1. a-HfO2 with a surface OH coverage of 6.7 per nm², reaction O-H* + HfCp(OMe)3 → O-Hf(OMe)3* + CpH (HfCp(OMe)3 = (cyclopentadienyl)trimethoxohafnium) at a full inhibitor layer of (dimethylamino)trimethylsilane (bound by SiMe3(NMe2) + H* → SiC3H9* + C2H7N; 2.5 per nm²), less one molecule per cell,, 1.19 nm² cell, gas at 10 Pa: transition-state theory on ωB97M-V//r2SCAN+rVV10 (remark: not checked against measurements; one patch of a glass that a learned potential made; with estimated vibrations) log10 of the net rate per site in s⁻¹ at 150 °C, ignoring competing reactions 0.3, log10 of the net rate per site in s⁻¹ at 250 °C, ignoring competing reactions 0.0, log10 of the net rate per site in s⁻¹ at 350 °C, ignoring competing reactions -1.1